## SiO2 layer on the (110) surface of silicon, O atom (bonded to 1 P at 1.61 Å and 1 Si at 1.63 Å with an angle of 153°; bonded to the added P; 1.8 Å into the amorphous SiO2 from the interface) at a Si dangling bond (backed by two O and one Si) with P in place of the Si (charge 0; 1.5 Å into the amorphous SiO2 from the interface) in a stack
r2SCAN ΔSCF on HSE06 geometries results
remark: atoms' shifts narrowly missed their lab check; one small model of the interface
core-level O 1s binding-energy shift (relative to the mean line inside the amorphous SiO2 without the defect): -0.57 eV